DFT results

crystal, symmetry, theory, remark, result
AlPd5Hf, #123, GGA-PBEsol, -, DOS near EF (about ±0.2 eV) 0.182 states/eV per atom; polycrystalline shear modulus in the Voigt-Reuss-Hill approximation 74.73 GPa; Hill Young's modulus EH 196.3 GPa; C11 253.9 GPa; C12 139.9 GPa; C13 135.6 GPa
SnPb2MgSe4, #10, GGA-PBEsol, -, Debye temperature (elastic) 228.8 K
YSc5Se3S3, Cm, GGA-PBEsol, -, heat of formation -1.89 eV per atom
In2MgTe4, #111, PET-MAD-S 1.6 (machine-learned potential), without LO-TO splitting, highest optical phonon frequency at Γ 265 1/cm